Computed values

c-boron nitride, Mg_B-Be_B pair, in its lowest form at each charge / DD-r2SCAN (remark: the pair may not be bound; not checked against measurements) / lowest principal value of the elastic dipole (positive if it expands the crystal) (charge -2, Fermi level at the valence band top): 30.1 eV / middle principal value of the elastic dipole (positive if it expands the crystal) (charge -2, Fermi level at the valence band top): 35.0 eV / highest principal value of the elastic dipole (positive if it expands the crystal) (charge -2, Fermi level at the valence band top): 36.6 eV
alpha-Al2O3 (space group R-3c), Ca on Al's site next to a vacancy of O, in its lowest form at each charge / r²SCAN (remark: not checked against measurements) / lowest principal value of the elastic dipole (positive if it expands the crystal) (charge +1, Fermi level at the valence band top): 9.7 eV / middle principal value of the elastic dipole (positive if it expands the crystal) (charge +1, Fermi level at the valence band top): 15.4 eV / highest principal value of the elastic dipole (positive if it expands the crystal) (charge +1, Fermi level at the valence band top): 20.2 eV
4H-SiC (space group P63mc), vacancy of C next to a vacancy of Si, in its lowest form at each charge / DD-r2SCAN (remark: not checked against measurements) / lowest principal value of the elastic dipole (positive if it expands the crystal) (charge -1, Fermi level at the valence band top): -7.6 eV / middle principal value of the elastic dipole (positive if it expands the crystal) (charge -1, Fermi level at the valence band top): 0.1 eV / highest principal value of the elastic dipole (positive if it expands the crystal) (charge -1, Fermi level at the valence band top): 6.2 eV
diamond cubic elemental silicon, Se_Si-Al_Si pair, in its lowest form at each charge / r²SCAN / lowest principal value of the elastic dipole (positive if it expands the crystal) (charge 0): 1.9 eV / middle principal value of the elastic dipole (positive if it expands the crystal) (charge 0): 7.0 eV / highest principal value of the elastic dipole (positive if it expands the crystal) (charge 0): 7.0 eV
α-quartz germanium oxide, Al_Ge-Al_Ge pair, in its lowest form at each charge / r²SCAN (remark: the pair may not be bound; not checked against measurements) / lowest principal value of the elastic dipole (positive if it expands the crystal) (charge -2, Fermi level at the valence band top): -2.1 eV / middle principal value of the elastic dipole (positive if it expands the crystal) (charge -2, Fermi level at the valence band top): 1.2 eV / highest principal value of the elastic dipole (positive if it expands the crystal) (charge -2, Fermi level at the valence band top): 1.8 eV
m-hafnium dioxide, La_Hf-C_O pair, in its lowest form at each charge / DD-r2SCAN (remark: not checked against measurements) / lowest principal value of the elastic dipole (positive if it expands the crystal) (charge -1, Fermi level at the valence band top): 19.4 eV / middle principal value of the elastic dipole (positive if it expands the crystal) (charge -1, Fermi level at the valence band top): 22.5 eV / highest principal value of the elastic dipole (positive if it expands the crystal) (charge -1, Fermi level at the valence band top): 32.2 eV
sinoite (disilicon dinitride oxide), Au_i defect, in the lowest form on its migration path / HSE (remark: a rival form or path lies close; not checked against measurements) / lowest principal value of the elastic dipole (positive if it expands the crystal) (charge -1, Fermi level at the valence band top): 7.4 eV / middle principal value of the elastic dipole (positive if it expands the crystal) (charge -1, Fermi level at the valence band top): 11.8 eV / highest principal value of the elastic dipole (positive if it expands the crystal) (charge -1, Fermi level at the valence band top): 18.8 eV
monoclinic zirconium oxide (space group No. 14), Fe_i defect, in the lowest form on its migration path / HSE (remark: the supercell may bias an open shell's anisotropy; not checked against measurements) / lowest principal value of the elastic dipole (positive if it expands the crystal) (charge 0): 2.0 eV / middle principal value of the elastic dipole (positive if it expands the crystal) (charge 0): 7.7 eV / highest principal value of the elastic dipole (positive if it expands the crystal) (charge 0): 15.5 eV
quartz (silicon(IV) oxide) (space group No. 154), Li_i-B_Si pair, in its lowest form at each charge / DD-r2SCAN (remark: not checked against measurements) / lowest principal value of the elastic dipole (positive if it expands the crystal) (charge 0): -4.8 eV / middle principal value of the elastic dipole (positive if it expands the crystal) (charge 0): -2.2 eV / highest principal value of the elastic dipole (positive if it expands the crystal) (charge 0): -0.2 eV
rutile SnO2 (space group P42/mnm), In on Sn's site next to Nb on Sn's site, in its lowest form at each charge / DD-r2SCAN (remark: not checked against measurements) / lowest principal value of the elastic dipole (positive if it expands the crystal) (charge 0): 2.5 eV / middle principal value of the elastic dipole (positive if it expands the crystal) (charge 0): 2.6 eV / highest principal value of the elastic dipole (positive if it expands the crystal) (charge 0): 4.1 eV
ordered Hf0.5Zr0.5O2 (space group No. 7), Y_Zr-N_O pair, an ordered alloy, in its lowest form at each charge / DD-r2SCAN (remark: not checked against measurements) / lowest principal value of the elastic dipole (positive if it expands the crystal) (charge +2, Fermi level at the valence band top): 10.3 eV / middle principal value of the elastic dipole (positive if it expands the crystal) (charge +2, Fermi level at the valence band top): 18.3 eV / highest principal value of the elastic dipole (positive if it expands the crystal) (charge +2, Fermi level at the valence band top): 20.5 eV
zinc-blende ZnS (space group F-43m), Na on Zn's site next to a vacancy of S, in its lowest form at each charge / HSE (remark: not checked against measurements) / lowest principal value of the elastic dipole (positive if it expands the crystal) (charge -1, Fermi level at the valence band top): -8.6 eV / middle principal value of the elastic dipole (positive if it expands the crystal) (charge -1, Fermi level at the valence band top): -8.6 eV / highest principal value of the elastic dipole (positive if it expands the crystal) (charge -1, Fermi level at the valence band top): -2.3 eV
β-gallia, Zn_Ga-Li_Ga pair, in its lowest form at each charge / DD-r2SCAN (remark: the supercell may bias an open shell's anisotropy; not checked against measurements) / lowest principal value of the elastic dipole (positive if it expands the crystal) (charge 0): -0.4 eV / middle principal value of the elastic dipole (positive if it expands the crystal) (charge 0): 6.7 eV / highest principal value of the elastic dipole (positive if it expands the crystal) (charge 0): 17.8 eV
bixbyite yttrium(III) oxide, Ti_Y defect, in its lowest form at each charge / HSE (remark: the supercell may bias an open shell's anisotropy; not checked against measurements) / lowest principal value of the elastic dipole (positive if it expands the crystal) (charge 0): -10.2 eV / middle principal value of the elastic dipole (positive if it expands the crystal) (charge 0): -10.2 eV / highest principal value of the elastic dipole (positive if it expands the crystal) (charge 0): -9.0 eV
wurtzite zinc monoxide (space group No. 186), Sn_Zn-F_O pair, in its lowest form at each charge / r²SCAN (remark: not checked against measurements) / lowest principal value of the elastic dipole (positive if it expands the crystal) (charge +1, Fermi level at the valence band top): 9.6 eV / middle principal value of the elastic dipole (positive if it expands the crystal) (charge +1, Fermi level at the valence band top): 11.2 eV / highest principal value of the elastic dipole (positive if it expands the crystal) (charge +1, Fermi level at the valence band top): 14.5 eV
wurtzite gallium mononitride (space group No. 186), V_N-Fe_Ga pair, in its lowest form at each charge / DD-r2SCAN (remark: not checked against measurements) / lowest principal value of the elastic dipole (positive if it expands the crystal) (charge -1, Fermi level at the valence band top): -12.0 eV / middle principal value of the elastic dipole (positive if it expands the crystal) (charge -1, Fermi level at the valence band top): -2.7 eV / highest principal value of the elastic dipole (positive if it expands the crystal) (charge -1, Fermi level at the valence band top): -2.7 eV
3C-gallium monophosphide, Si_Ga-Si_Ga pair, in its lowest form at each charge / r²SCAN (remark: the pair may not be bound; not checked against measurements) / lowest principal value of the elastic dipole (positive if it expands the crystal) (charge +2, Fermi level at the valence band top): -2.5 eV / middle principal value of the elastic dipole (positive if it expands the crystal) (charge +2, Fermi level at the valence band top): -2.3 eV / highest principal value of the elastic dipole (positive if it expands the crystal) (charge +2, Fermi level at the valence band top): -2.1 eV
sphalerite zinc telluride, V_Te defect, in its lowest form at each charge / r²SCAN (remark: not checked against measurements) / lowest principal value of the elastic dipole (positive if it expands the crystal) (charge 0): -9.1 eV / middle principal value of the elastic dipole (positive if it expands the crystal) (charge 0): -2.5 eV / highest principal value of the elastic dipole (positive if it expands the crystal) (charge 0): -1.7 eV
rhombohedral LaAlO3 (space group R-3c), Hf on Al's site next to a vacancy of O, in its lowest form at each charge / DD-r2SCAN (remark: rough, as the host's stress is far from linear; not checked against measurements) / lowest principal value of the elastic dipole (positive if it expands the crystal) (charge +1, Fermi level at the valence band top): 13.6 eV / middle principal value of the elastic dipole (positive if it expands the crystal) (charge +1, Fermi level at the valence band top): 17.5 eV / highest principal value of the elastic dipole (positive if it expands the crystal) (charge +1, Fermi level at the valence band top): 18.1 eV
cubic scandium(III) oxide, Ti_i defect, in the lowest form on its migration path / r²SCAN (remark: the supercell may bias an open shell's anisotropy; not checked against measurements) / lowest principal value of the elastic dipole (positive if it expands the crystal) (charge +2, Fermi level at the valence band top): 11.7 eV / middle principal value of the elastic dipole (positive if it expands the crystal) (charge +2, Fermi level at the valence band top): 11.7 eV / highest principal value of the elastic dipole (positive if it expands the crystal) (charge +2, Fermi level at the valence band top): 14.4 eV
Cu2O (space group Pn-3m), interstitial S, in the lowest form on its migration path / GGA-PBEsol (remark: a rival form or path lies close; the supercell may bias an open shell's anisotropy; depends on the cell's size; not checked against measurements) / lowest principal value of the elastic dipole (positive if it expands the crystal) (charge 0): 12.9 eV / middle principal value of the elastic dipole (positive if it expands the crystal) (charge 0): 14.2 eV / highest principal value of the elastic dipole (positive if it expands the crystal) (charge 0): 15.6 eV
CuAu-type In0.5Ga0.5As, Pt_Ga defect, an ordered alloy, in its lowest form at each charge / DD-r2SCAN (remark: not checked against measurements) / lowest principal value of the elastic dipole (positive if it expands the crystal) (charge -1, Fermi level at the valence band top): -6.4 eV / middle principal value of the elastic dipole (positive if it expands the crystal) (charge -1, Fermi level at the valence band top): 1.2 eV / highest principal value of the elastic dipole (positive if it expands the crystal) (charge -1, Fermi level at the valence band top): 1.2 eV
zinc-blende indium monophosphide, Si_In-P_In pair, in its lowest form at each charge / DD-r2SCAN / lowest principal value of the elastic dipole (positive if it expands the crystal) (charge +2, Fermi level at the valence band top): -14.3 eV / middle principal value of the elastic dipole (positive if it expands the crystal) (charge +2, Fermi level at the valence band top): -13.6 eV / highest principal value of the elastic dipole (positive if it expands the crystal) (charge +2, Fermi level at the valence band top): -3.7 eV
diamond (carbon), Sn_C-Al_C pair, in its lowest form at each charge / HSE (remark: the pair may not be bound) / lowest principal value of the elastic dipole (positive if it expands the crystal) (charge -1, Fermi level at the valence band top): 53.4 eV / middle principal value of the elastic dipole (positive if it expands the crystal) (charge -1, Fermi level at the valence band top): 75.3 eV / highest principal value of the elastic dipole (positive if it expands the crystal) (charge -1, Fermi level at the valence band top): 87.8 eV
zircon-type hafnium(IV) silicate, Ti_Hf-P_Si pair, in its lowest form at each charge / DD-r2SCAN (remark: the supercell may bias an open shell's anisotropy; not checked against measurements) / lowest principal value of the elastic dipole (positive if it expands the crystal) (charge -1, Fermi level at the valence band top): 3.1 eV / middle principal value of the elastic dipole (positive if it expands the crystal) (charge -1, Fermi level at the valence band top): 4.5 eV / highest principal value of the elastic dipole (positive if it expands the crystal) (charge -1, Fermi level at the valence band top): 6.6 eV
bixbyite indium sesquioxide (space group No. 206), Si_In-Mg_In pair, in its lowest form at each charge / DD-r2SCAN (remark: not checked against measurements) / lowest principal value of the elastic dipole (positive if it expands the crystal) (charge 0): -17.6 eV / middle principal value of the elastic dipole (positive if it expands the crystal) (charge 0): -14.1 eV / highest principal value of the elastic dipole (positive if it expands the crystal) (charge 0): -9.5 eV
anatase (titanium(IV) oxide), Y_Ti-N_O pair, in its lowest form at each charge / HSE (remark: the supercell may bias an open shell's anisotropy; not checked against measurements) / lowest principal value of the elastic dipole (positive if it expands the crystal) (charge +1, Fermi level at the valence band top): 24.7 eV / middle principal value of the elastic dipole (positive if it expands the crystal) (charge +1, Fermi level at the valence band top): 25.9 eV / highest principal value of the elastic dipole (positive if it expands the crystal) (charge +1, Fermi level at the valence band top): 29.9 eV
A-type lanthanum(III) oxide, V_La-Zr_La pair, in its lowest form at each charge / r²SCAN (remark: the supercell may bias an open shell's anisotropy; not checked against measurements) / lowest principal value of the elastic dipole (positive if it expands the crystal) (charge -3, Fermi level at the valence band top): -1.6 eV / middle principal value of the elastic dipole (positive if it expands the crystal) (charge -3, Fermi level at the valence band top): 7.9 eV / highest principal value of the elastic dipole (positive if it expands the crystal) (charge -3, Fermi level at the valence band top): 9.3 eV